First-principles data

Crystal  System  Method  Remark  Result
gaseous MoF6  name: molybdenum hexafluoride  CCSD(T)//ωB97X-D3(BJ)  not checked against measurements; a large triples correction  VEA 3.60 eV; negative-ion vertical detachment energy 4.54 eV
gas-phase dissociative ionization e⁻ + ZnCl2(SMe2) → ZnCl2⁺ + Me2S + 2 e⁻  -  B2GP-PLYP-D3(BJ)//ωB97X-D3(BJ)  not checked against measurements  thermodynamic energy threshold E_thr at 0 K 12.50 eV
monoclinic HfO₂  Ru_Hf, charge -3, spin 1/2, about C1 symmetry, nucleus: Hf with 7 O at 2.07 to 2.33 Å and 1 Ru at 2.67 Å, 2.67 Å from the atom with the most spin  DFT-HSE06  hardly checked against measurements for such a metal; this charge is never the stable one; the isotropic part lacks core polarization  A_iso(¹⁷⁷Hf) -4.16 MHz; ¹⁷⁷Hf dipolar HFC A_dip (A∥ = A_iso + 2A_dip) -0.39 MHz
the hcp Ru(0001) / about 5 Å of melt-quenched TaN / hcp Ru(0001) junction  mean of 3 small samples, listed from the bottom up, close-packed rows parallel  r2SCAN + Landauer transport  this method missed its lab check on sharp joins of pure metals; a learned potential made the glass  specific resistance (resistance × area) 2.58 fΩ m²